We ran mBEEF on a (11$\bar{2}$0)-oriented surface of LaFe$_{2}$Si (R3m, rhombohedral) (film 3.9 angstroms in thickness) and found that its DOS near E$_{F}$ (about ±0.2 eV) is 0.837 states/eV per atom, its spin polarization around the Fermi energy is -30.85 % and its maximum spin magnetic moment on a single atom is 2.578 μ_B. When Ba$_{4}$TiSn$_{3}$S$_{12}$ (I4mm, tetragonal) is calculated with DFT-PBEsol, the mean atomic volume is 26.0 Å³/atom. When a (100)-oriented surface of Cd$_{3}$Zn$_{2}$S$_{5}$ (C2, monoclinic) (film 17.9 angstroms in thickness) is calculated with r2SCAN+D4 (remark: doubtful: it includes the strain energy of another functional's geometry), the surface formation energy is 1.00 J/m^2. When a (0001)-oriented surface of SnNi$_{2}$Se$_{3}$ (P$\bar{3}$m1, trigonal) (film 5.1 angstroms in thickness) is calculated with r2SCAN-L (remark: doubtful: it includes the strain energy of another functional's geometry), the surface formation energy is 0.28 J/m^2. We ran rVV10 on Ta$_{2}$MoS$_{5}$Se (Cm, monoclinic) (remark: without LO-TO splitting) and found that its maximum zone-center phonon frequency (no LO-TO splitting) is 374 cm^-1. We ran DFT (LDA) on a Zn$_{Ag}$ center (6-fold site) in BaAg$_{2}$Bi$_{2}$ (P$\bar{1}$, triclinic) (substituted fraction x = 1/12) and found that its DOS near E$_{F}$ (about ±0.4 eV) is 0.293 states/eV per atom. We ran DFT (r2SCAN) on a C$_{i}^{0}$ center in TiTaCu (P4/nmm, tetragonal) (cell size N$_{atoms}$ = 24) and found that its largest displacement of a host atom is 0.344 Å. When Ge substituting for Si (site 1 of 2) in Pt2Si (P-62m) (16.7% Ge) is calculated with HISS, the DOS near E$_{F}$ (about ±0.4 eV) is 0.162 states/eV per atom. When the (001) surface of ZrNiSi (P4/nmm) (6.3 Å film) is calculated with DFT (r2SCAN), the surface formation energy is 1.81 J/m^2. We ran DFT-PBEsol on a Fe$_{Mn}$ center in MnPtNi$_{2}$N (P4/mmm, tetragonal) (substituted fraction x = 1/8) (remark: doubtful: it relaxed to a cell whose proportions differ from the given one's by over 8%) and found that its DOS near E$_{F}$ (about ±0.4 eV) is 1.018 states/eV per atom, its spin polarization around the Fermi energy is -5.79 %, its total spin moment per cell is 0.375 μ_B and its maximum spin magnetic moment on a single atom is 2.677 μ_B. When TaMo$_{2}$ (P$\bar{3}$m1, trigonal) is calculated with DFT (r2SCAN), the DOS near E$_{F}$ (about ±0.4 eV) is 0.524 states/eV per atom. When a (001)-oriented surface of Pt$_{8}$PdAl$_{2}$ (C2/m, monoclinic) (film 5.9 angstroms in thickness) is calculated with DFT-PBEsol, the DOS near E$_{F}$ (about ±0.2 eV) is 0.846 states/eV per atom. When a sheet of CdCl2 (R-3m) (2 layers) is calculated with DFT (LDA), the energy of cleavage is 0.22 J/m^2. When Ba6PtNi (P-31c) is calculated with SCAN+rVV10, the DOS near E$_{F}$ (about ±0.4 eV) is 0.813 states/eV per atom. When a P$_{C}$ center (site 1 of 3) in Y$_{4}$C$_{5}$ (Pbam, orthorhombic) (substituted fraction x = 1/20) is calculated with AM05 (remark: doubtful: the cells may differ in a second way, such as a distortion that only some of them made, so their differences needn't come from the stated change), the DOS near E$_{F}$ (about ±0.4 eV) is 0.341 states/eV per atom. When LaPdSi (P63/mmc) is calculated with HSE12s, the theoretical band gap E$_{g}$ is 0.00 eV. When stannite-type Cu$_{2}$CdSnTe$_{4}$ is calculated with revPBE0, the theoretical HOMO-LUMO gap is 1.299 eV. When hcp In is calculated with DFT (r2SCAN), the DOS near E$_{F}$ (about ±0.4 eV) is 0.443 states/eV per atom. We ran r2SCAN-L on a V$_{Ga}^{0}$ center (site 2 of 5) in Sr$_{2}$MgGa$_{7}$ (P$\bar{4}$m2, tetragonal) (cell size N$_{atoms}$ = 30) and found that its DOS near E$_{F}$ (about ±0.4 eV) is 0.291 states/eV per atom. When Ti$_{3}$VAl$_{2}$C$_{2}$ (P$\bar{3}$m1, trigonal) is calculated with MS-B86bl, the DOS near E$_{F}$ (about ±0.4 eV) is 0.428 states/eV per atom. We ran HSE06+D3(BJ) on a two-dimensional structure of Bi$_{5}$SbS$_{3}$Te$_{6}$ (Cm, monoclinic) (layer number N = 1) (remark: doubtful) and found that its electron affinity χ is 4.34 eV. We ran DFT (r2SCAN) on Sc4Zr3TiCo8 (Pm-3m) (remark: doubtful) and found that its mean atomic volume is 15.6 Å³/atom. When Sb6S2Te7 (C2/m) is calculated with DFT (r2SCAN), the unit cell dimension a is 21.47 Å, the unit-cell edge length b is 4.221 Å and the c-axis length is 14.26 Å. When MgGaAlS$_{3}$Se (Cm, monoclinic) is calculated with rSCAN, the 50th-percentile optical transition energy is 6.812 eV. When SnMoTe$_{4}$ (P$\bar{6}$m2, hexagonal) is calculated with r2SCAN+rVV10, the unit cell dimension a is 3.641 Å and the c-axis length is 14.90 Å. When a (100)-oriented surface of CdHg$_{4}$Se$_{2}$Te$_{3}$ (I$\bar{4}$m2, tetragonal) (film 4.5 angstroms in thickness) is calculated with hybrid DFT (HSE06), the ionization energy is 5.64 eV. We ran DFT (r2SCAN) on BaCaGa$_{6}$SiGe (Amm2, orthorhombic) and found that its average bond length from Ca to its 18 closest atoms is 3.481 Å. We ran optPBE-vdW on a V$_{Mo}^{0}$ center (15-fold site) in Mo$_{9}$NiSi$_{6}$ (C2, monoclinic) (32-atom supercell, referenced to the pure elements) (remark: doubtful: it includes the strain energy of another functional's geometry) and found that its defect formation enthalpy ΔH$_{f}$ is 1.60 eV. We ran MACE-MPA-0 (machine-learned potential) on a V$_{Se}^{0}$ center (site 7 of 7) in WMo$_{3}$Se$_{7}$Te (Pm, monoclinic) (24-atom supercell, referenced to the pure elements) (remark: doubtful: it includes the strain energy of another functional's geometry) and found that its defect formation enthalpy ΔH$_{f}$ is 2.53 eV. When Sb substituting for Fe in BaLa2FeS5 (I4/mcm) (1 in 4) is calculated with DFT (r2SCAN), the total spin moment per cell is 11 μ_B and the maximum spin magnetic moment on a single atom is 3.256 μ_B. We ran DFT (r2SCAN) on a two-dimensional structure of Bi2Te3-type In$_{2}$Te$_{3}$ (N = 3 layers) and found that its electron work function is 5.51 eV. When Mn$_{4}$Co$_{6}$SiGe (Amm2, orthorhombic) is calculated with DFT-PBEsol, the net spin moment is 1.50 μB/atom.